DFT results

formula & symmetry & case & method & dissolution energy of germanium [eV] & enthalpy of solution of Ge at saturation [eV] & Ge impurity relaxation volume Ω$_{rel}$ [Å3] \\
\hline
Ti$_5$Ga$_2$N$_3$ & No. 166 & dilute-limit Ge incorporation & r2SCAN & -0.77 & 0.08 & -1.6 \\
YSi2 & P6/mmm & dilute Ge solute & r2SCAN & 0.16 & 0.25 & 4.1 \\
hexagonal ditantalum nitride & No. 162 & dilute-limit Ge incorporation & r2SCAN & 3.06 & 3.58 & 16.3 \\
B2 ruthenium monosilicide & - & dilute-limit Ge incorporation & r2SCAN & -0.29 & 0.25 & 2.6 \\